DFT results

At the HISS level, interstitial oxygen in amorphous indium gallium zinc oxide (In:Ga:Zn = 3:2:1) (at a site where it rests at charge 0 as a peroxide ion, with O bonded to Ga at 1.91 Å, In at 2.16 Å, and O bonded to Zn at 1.98 Å, Ga at 2.01 Å) (remark: a learned potential made the glass; not checked against measurements, and a related check on crystals missed; a single hole may be bound too weakly; one site in one model) shows an effective U of the defect of -1.42 eV.

At the DFT-LDA level, a bilayer of α-In2Se3-type In2S3 (fourfold side down) midway between AbBcA BaAcB and AbBcA CbBaC stacking (stacking written from the bottom layer up, anion sites capitalized) (remark: not checked against measurements; rough, as the gap is nearly or fully closed; a layer's own planes slip at some shifts, so it may keep its form only by symmetry) shows an energy relative to AbBcA BaAcB stacking of 21.73 meV per unit cell, an interlayer gap Δz between the interfacial atomic planes of 2.956 Å and an electrostatic potential step Δφ across the slab (vacuum above minus below) of -2708.4 mV.

At the optB88-vdW//rev-vdW-DF2 level, CH3C adsorbate on the aluminum-terminated (001) face of θ-CuAl2 (remark: the same calculation in rev-vdW-DF2 missed its lab check) shows a formation energy ΔEf with respect to gaseous CH4 and H2 of 1.39 eV.

At the LAK on r2SCAN geometries level, a Zn atom (neighbours O at 1.95, 2.07 and 2.17 Å; H at 1.65 Å; nearest metal Zn at 2.80 Å; 1.65 Å from the defect) at an O vacancy holding one H (charge 0; as H on metal; the missing O was bonded to 1 In and 3 Zn; nearest metals Zn at 1.9 Å, Zn at 2.0 Å, In at 2.2 Å, Zn at 2.2 Å and Zn at 3.1 Å) in amorphous InGaZnO_x (In/Ga/Zn molar ratio 5/1/6) (remark: not checked against measurements; a learned potential made the glass; it may ionize in a larger cell; the isotropic part lacks core polarization; this form is never the stable one in HSE06) shows an isotropic ⁶⁷Zn hyperfine coupling constant of 113 MHz, a smallest-magnitude principal value of the ⁶⁷Zn hyperfine tensor of 104 MHz, a ⁶⁷Zn hyperfine coupling Ayy (intermediate-magnitude principal value) of 105 MHz and a ⁶⁷Zn hyperfine principal value (largest in magnitude) of 128 MHz.

According to ωB97M-V//ωB97X-D3(BJ), the gas-phase dissociation SiF3(OEt)⁺ → SiF3 + OEt⁺ (rearranged) (remark: not checked against measurements) has a dissociation energy D_0 of 0.91 eV.

At the ωB97X-D3(BJ) level, gaseous PtCl(CO)2 (name: dicarbonylchloroplatinum) shows a lowest Hirshfeld spin population among the carbonyl ligands of 0.10 and a highest Hirshfeld spin population on one carbonyl ligand of 0.12.

At the r2SCAN with half a core hole level, an O atom (neighbours In at 2.10 Å (which has 5 O), In at 2.19 Å (6 O), In at 2.27 Å (6 O), In at 2.33 Å (6 O)) in amorphous InGaZnO_x (In/Ga/Zn molar ratio 4/1/1) (pristine, quenched model 2, 1 eV broadening, energies calibrated against the measured ZnO peak) (remark: not checked against measurements; a learned potential made the glass) shows a cross section at the 1st of 2 maxima in the O K-edge NEXAFS spectrum of 1.23 Mb and an O K-edge absorption cross section at the 2nd of 2 peaks of 0.88 Mb.

At the DD-RSH-CAM level, a substitutional Hf impurity at the Y site in rhombohedral yttrium oxyfluoride (remark: a charge may not be stable; this method missed its lab check on levels) shows a ZPL energy for hole capture by the 0 charge state of 7.15 eV, a lattice reorganization energy λ (h⁺ capture, initial q = 0) of 1.34 eV, an avg. phonon energy (h⁺ capture at q = 0) of 61 meV, a lower-bound estimate of the Huang–Rhys parameter S for hole trapping in charge state 0 of 22.0, a crossing-point barrier for nonradiative multiphonon hole capture by the center in charge state 0 of 6.29 eV and an Eem (radiative h⁺ capture, initial charge 0) of 5.81 eV.

At the PBE0-D3(BJ) level, gaseous OsO4 shows an interatomic distance between the central osmium atom and the oxygen atom of the ligand of 1.686 Å, an IAO partial charge of the central Os atom of 2.27 e and a Bader partial charge on the Os centre of 2.87 e.

According to ωB97M-V//r2SCAN+rVV10, the etch reaction 1/2 In2O3(s) + 3 HCl(g) + 2 THF(g) → InCl3(THF)2(g) + 1.5 H2O(g) of bulk In2O3 (Ia-3) (remark: only r2SCAN+rVV10 has a lab check's verdict) has an energy of the overall reaction per atom removed of -2.15 eV.

At the r2SCAN-D4/SMD//B3LYP-D4 with 12 explicit outer waters level, the reaction [Hf(OH)6]²⁻ + C6H6O2 ⇌ [Hf(C6H4O2)(OH)4]²⁻ + 2 H2O in aqueous solution (ligand, in any protonation state: catecholate) (remark: not checked against measurements, and ωB97M-V/SMD's mean absolute error on binding constants is 1.8 log units; a structure keeps a stray imaginary mode) shows a common logarithm of the reaction equilibrium constant at 25 °C of 9.7.

At the ωB97M-V/SMD//B3LYP-D4 level, the aqueous cleavage of the Si-N bond of Si(NH2)3-NHSiH3 (a cluster model of silicon nitride) by H2O2 (keeping its O-O bond) (3 added explicit waters, c(etchant) = 1 mol/L, associative path instead of the lowest path located) (remark: this method missed its lab check; ωB97M-V's Si-N barriers are far below those from measured etch rates) shows a Gibbs energy of activation at 25 °C taken as the largest increase from the reactants or any preceding minimum of 54.5 kJ/mol.

According to rev-vdW-DF2, a free-standing 2H-MoS2 monolayer containing O_S next to V_S in the opposite S sublayer (remark: not checked against measurements) has a binding energy of the complex for neutral defects (energy released on pairing) of 0.10 eV.

According to r2SCAN-D4/SMD//B3LYP-D4 with no outer waters and a literature proton hydration energy, H⁺ release from aqueous [InF2(H2O)4]⁺ to form dissolved [InF2(OH)(H2O)3] (remark: the same calculation in ωB97M-V/SMD missed its lab check; the method's mean absolute error on like measurements is 4.0 log units; a structure keeps a stray imaginary mode) has a pK_a at 25 °C of 4.0.

At the TASK on r2SCAN geometries level, silicon (space group Fd-3m) substitutionally doped with antimony to 2.3×10²⁰ atoms/cm³ (0.463 atomic percent) (neutral dopants arranged periodically, fixed undoped r2SCAN cell, without spin-orbit interaction) (remark: not checked against measurements) shows an εF − εc for rigid undoped-host bands at matched electron concentration of 0.123 eV and a rigid-band density of states at the Fermi level of the undoped host at the same electron concentration of 3e+21 per eV per cm³.

At the dielectric-dependent r2SCAN hybrid on r2SCAN geometries level, Te_As substitutional defect at a 30° Shockley partial with As core in GaAs (gallium arsenide) (F-43m) (Burgers vector 1/6⟨112⟩, line along ⟨110⟩, glide plane (111), core structure: glide set, with its core atoms paired along the line, one defect per 16.0 Å of line) (remark: the same calculation in r2SCAN missed its lab check in Si; the core shifts or is rebuilt, so it depends on the defects' spacing; includes the potential of a charged line, which depends on the cell) shows an Eb to the dislocation (Eb > 0 attractive), EF at midgap, q_core = -1, q_bulk = +1 of 0.51 eV.